Simulation summary

| Compound | Case | Method | Remark | Stable defect charge at E<sub>F</sub> − E<sub>V</sub> = 0, with E<sub>V</sub> that of GaN [e] | Lowest-energy charge state with the Fermi level at the GaN CBM [e] |
|---|---|---|---|---|---|
| SiO<sub>2</sub>/GaN(1-100) interface with a nearby oxygen vacancy | 1.4 Å deep in the a-SiO<sub>2</sub> layer measured from interface 2, bonded to 2 Si | HISS | one site in one model; shallow levels aren't counted | 2 | 0.00 |
| Ga3≡N• dangling bond near the Al<sub>2</sub>O<sub>3</sub>/GaN(0001) interface | d = 1.2 Å into GaN, interface 2: N-polar GaN(000-1)/Al<sub>2</sub>O<sub>3</sub> | HISS | one site in one model; shallow levels aren't counted | 0.00 | -1 |